Computed values

[LAK on r2SCAN geometries] amorphous InGaZnO4, O atom (bonded to 1 In and 2 Ga; to 2 In and 2 Ga without the defect; 2.34 Å from the defect) at interstitial H (charge -1; as a hydroxyl; nearest metals Zn at 2.2 Å, Zn at 2.3 Å, Ga at 2.4 Å, In at 2.7 Å and In at 3.0 Å) (remark: such values missed their lab check; a learned potential made the glass; it may ionize in a larger cell; metals trap two of the electrons, and in HSE06 such forms are almost never as stable as charge +1; includes a lasting rearrangement of the glass; the sign means little, as η is near 1): ¹⁷O quadrupole coupling C_Q (eQV_zz/h) = 3.86 MHz